Computed values

crystal  symmetry  case  functional  remark  E_f [eV]
rhombohedral CuS₂  R3̄m  neutral sulfur-on-copper antisite defect, 24-atom supercell, Cu-rich conditions  HSE  doubtful: it includes the strain energy of another functional's geometry  2.96
orthorhombic Zr₂TiGeO₈  C222  neutral interstitial titanium, 48-atom host supercell, chemical potentials taken from the elemental phases  HSE  doubtful: it includes the strain energy of another functional's geometry  0.59
trigonal Ba₂Sr₇  P3̄m1  neutral interstitial barium, 36-atom supercell, Ba-rich conditions  optPBE-vdW  doubtful: it includes the strain energy of another functional's geometry  1.24
monoclinic In₃GaP₂Sb₂  Pm  neutral indium vacancy defect (site 1 of 3), 32-atom host supercell, chemical potentials taken from the elemental phases  GGA-PBEsol  -  1.25
rhombohedral Y₄Sc₃InN₈  R3m  neutral interstitial copper, 48-atom host supercell, chemical potentials taken from the elemental phases  optB86b-vdW  doubtful: it includes the strain energy of another functional's geometry  3.82
hexagonal Mg₃PtPd₂Zn₃  P6̄2m  neutral magnesium vacancy defect, 27-atom host supercell, chemical potentials taken from the elemental phases  GGA-PBEsol  doubtful  1.37
tetragonal BaInP  P4/nmm  neutral barium vacancy defect, 24-atom host supercell, chemical potentials taken from the elemental phases  r²SCAN  -  5.41
tetragonal YIrInGa₄  P4/mmm  neutral iridium vacancy defect, 28-atom host supercell, chemical potentials taken from the elemental phases  r2SCAN+D3(BJ)+SOC  doubtful: it includes the strain energy of another functional's geometry  2.87
trigonal Ti₂Pt₃S₅Se₅  P3m1  neutral sulfur vacancy defect (site 2 of 5), 45-atom host supercell, chemical potentials taken from the elemental phases  PET-OMat-S (machine-learned potential)  doubtful: it includes the strain energy of another functional's geometry  1.34
tetragonal VTiTaO₆  P4₂nm  neutral titanium-on-vanadium antisite defect, 36-atom host supercell, chemical potentials taken from the elemental phases  GGA-PBEsol  -  -2.03
rhombohedral Ba₂GaAl  R3m  neutral gallium vacancy defect, 28-atom host supercell, chemical potentials taken from the elemental phases  HSE  doubtful: it includes the strain energy of another functional's geometry  2.40
cubic K₂TaSnO₆  Fm3̄m  neutral interstitial tin, 30-atom host supercell, chemical potentials taken from the elemental phases  MACE-MPA-0 (machine-learned potential)  doubtful  0.03
Y2Ir4Ge3Si  P-4m2  neutral Ir vacancy (site 1 of 3), 30-atom cell, from the pure elements  LDA  doubtful: it includes the strain energy of another functional's geometry  1.58
triclinic Y₃NiAl₃  P1̄  neutral interstitial nickel, 28-atom host supercell, chemical potentials taken from the elemental phases  MACE-MPA-0 (machine-learned potential)  -  -0.07
tetragonal RhAg₂In  P4/mmm  neutral indium-on-rhodium antisite defect, 32-atom host supercell, chemical potentials taken from the elemental phases  r²SCAN  -  1.59
rhombohedral Ga₃Al₄P₆As  R3m  neutral aluminum-on-gallium antisite defect (next to 1 As and 3 P), 42-atom host supercell, chemical potentials taken from the elemental phases  r²SCAN  -  -0.42
orthorhombic Hf₂TiNbSi₈  C222  neutral silicon vacancy defect (next to 2 Hf, 9 Si and 3 Ti), 36-atom host supercell, chemical potentials taken from the elemental phases  optPBE-vdW  doubtful: it includes the strain energy of another functional's geometry  1.79
Hf₂SSe₃  -  neutral hafnium vacancy defect (site 3 of 3) in a sheet, 36-atom host supercell, chemical potentials taken from the elemental phases  r²SCAN  -  8.20
tetragonal ScMnAsO  P4/nmm  neutral oxygen vacancy defect, 32-atom host supercell, chemical potentials taken from the elemental phases  HSE  doubtful: it includes the strain energy of another functional's geometry  5.07
orthorhombic ScPtAl  Pnma  neutral interstitial aluminum, 24-atom host supercell, chemical potentials taken from the elemental phases  PET-OMAD-S (machine-learned potential)  -  2.10
monoclinic Pb₃Sn₂SeTe₄  Cm  neutral lead vacancy defect (site 2 of 3), 30-atom host supercell, chemical potentials taken from the elemental phases  r²SCAN  -  1.56
rhombohedral ZnMn₂SnO₆  R3  neutral manganese-on-tin antisite defect, 40-atom host supercell, chemical potentials taken from the elemental phases  r²SCAN  -  -0.86
trigonal AuAgCuIn  P3m1  neutral copper-on-silver antisite defect, 36-atom host supercell, chemical potentials taken from the elemental phases  r2SCAN+SOC  doubtful: it includes the strain energy of another functional's geometry  0.27
rhombohedral ScNi₈Au₃  R3m  neutral nickel vacancy defect (site 2 of 4), 36-atom host supercell, chemical potentials taken from the elemental phases  r²SCAN  -  1.01